Computed values

| Formula | Space group | Case | Theory | Remark | Result |
|---|---|---|---|---|---|
| TaRh2Al | - | (110) film, about 10 Å thick, with Ga for the outermost Al | DFT (PBEsol) | - | density of states within about 0.2 eV of the Fermi energy 0.707 states/eV per atom |
| monoclinic Sc$_2$S$_3$ | #15 | (010) slab, 5.4 Å thin film | SevenNet-0 (machine-learned potential) | - | specific surface energy 0.55 J/m2 |
| orthorhombic Mg$_2$ZnNiO$_4$ | #65 | - | DFT (PBEsol) | not the ground state | K$_0$ 179 GPa |
| rhombohedral Ti$_3$InS$_6$ | #148 | (11$\bar{2}$0) slab, 5.8 Å thin film | rev-vdW-DF2 | - | vacuum work function 4.74 eV |